First-principles data

Zr3Ta3Pb4 [Amm2] was studied in PBEsol, where its electronic density of states near the Fermi level (within about 0.2 eV) equals 0.549 states/eV per atom.
Within PBE, ZrTiSi2 [Pmn21] (+2% biaxial strain in the (010) plane) is found to have an electronic density of states near the Fermi level (within about 0.2 eV) of 0.312 states/eV per atom, an E(ε) − E(0) of 10.54 meV atom⁻¹ and a mean biaxial stress (tension positive) of 5.066 GPa.
CuHg3S4 [Pmm2] (-1% biaxial strain in the (010) plane) was studied in PBE, where its electronic density of states near the Fermi level (within about 0.2 eV) equals 0.390 states/eV per atom.
Within LDA, α-nickel monosulfide [P63/mmc] (ε_[1-100] = -0.75%, uniaxial) is found to have an electronic density of states near the Fermi level (within about 0.2 eV) of 0.600 states/eV per atom, a mean Fermi velocity ⟨vF⟩ of 3.572 10⁵ m/s, an E(ε) − E(0) of 0.185 meV atom⁻¹ and a uniaxial stress σ (positive in tension) of -0.783 GPa.